Calculated properties

When Fe replacing Zr (FeZr) in baddeleyite (zirconium oxide) (μ_tot(q = +1) = 5 μB, μ_tot(q = 0) = 4 μB) is calculated with HSE06 hybrid DFT (remark: the spin is unsure; the host also self-traps holes; from an extrapolated curve; such barriers missed their lab check, and real ones can be far lower), the height of the crossing point above the initial-state minimum in the configuration coordinate diagram, hole capture at q = 0 is 0.04 eV and the Marcus barrier for valence-band hole capture by the 0 charge state is 0.04 eV.
We ran DD-r2SCAN on Y replacing Sn (YSn) in rutile stannic oxide (μ_tot(q = +1) = 2 μB, μ_tot(q = 0) = 1 μB) (remark: from an extrapolated curve; such barriers missed their lab check, and real ones can be far lower) and found that its classical barrier to electron trapping by the defect in charge state +1, from configuration-coordinate curves is 0.45 eV, its E_b (Marcus), electron capture, q = +1 is 0.53 eV, its height of the crossing point above the initial-state minimum in the configuration coordinate diagram, hole capture at q = 0 is 0.02 eV and its Marcus barrier for valence-band hole capture by the 0 charge state is 0.03 eV.
We ran DD-r2SCAN on a Pt–Sb defect pair (PtSi–SbSi) in diamond cubic silicon (space group #227) (μ_tot(q = 0) = 1 μB, μ_tot(q = -1) = 0 μB) (remark: the spin is unsure; the carrier changes its orbital on the way; from an extrapolated curve; such barriers missed their lab check, and real ones can be far lower) and found that its classical barrier to electron trapping by the defect in charge state 0, from configuration-coordinate curves is 0.02 eV and its height of the crossing point above the initial-state minimum in the configuration coordinate diagram, hole capture at q = -1 is 1.19 eV.
When a vacancy–H defect pair (V_Hf–Hᵢ) in monoclinic hafnium dioxide (space group #14) (μ_tot(q = 0) = 1 μB, μ_tot(q = -1) = 0 μB) is calculated with HISS (remark: such barriers missed their lab check, and real ones can be far lower), the classical barrier to electron trapping by the defect in charge state 0, from configuration-coordinate curves is 1.18 eV and the E_b (Marcus), electron capture, q = 0 is 1.04 eV.
When substitutional Li (LiC) in cubic carbon (C) (space group #227) (μ_tot(q = -2) = 1 μB, μ_tot(q = -3) = 0 μB) is calculated with HSE06 hybrid DFT (remark: an unsure charge correction; such barriers missed their lab check, and real ones can be far lower), the classical barrier to electron trapping by the defect in charge state -2, from configuration-coordinate curves is 0.40 eV and the E_b (Marcus), electron capture, q = -2 is 0.65 eV.
We ran DD-r2SCAN on an Al–vacancy defect pair (AlGa–VGa) in monoclinic IGZO (InGaZnO₄) (space group #10) (cation-ordered cell, M = 1 μB at charge 0, M = 0 μB at charge -1) (remark: one charge is never the lowest (negative U); from an extrapolated curve; such barriers missed their lab check, and real ones can be far lower) and found that its height of the crossing point above the initial-state minimum in the configuration coordinate diagram, hole capture at q = -1 is 0.19 eV.
We ran DD-r2SCAN on Cr replacing Al (CrAl) in wurtzite aluminum nitride (μ_tot(q = +1) = 2 μB, μ_tot(q = 0) = 3 μB) (remark: from an extrapolated curve; such barriers missed their lab check, and real ones can be far lower) and found that its classical barrier to electron trapping by the defect in charge state +1, from configuration-coordinate curves is 2.41 eV.
When a F–H defect pair (F_O–Hᵢ) in ordered Hf₀.₅Zr₀.₅O₂ (space group #7) (at an O site coordinated by 1 Hf and 2 Zr (mean distance 2.11 Å), magnetic moment 1 μB in charge state +1 and 0 μB in charge state 0, metastable configuration in charge state +1) is calculated with HISS (remark: one charge is never the lowest (negative U); such barriers missed their lab check, and real ones can be far lower), the classical barrier to electron trapping by the defect in charge state +1, from configuration-coordinate curves is 0.63 eV and the E_b (Marcus), electron capture, q = +1 is 0.53 eV.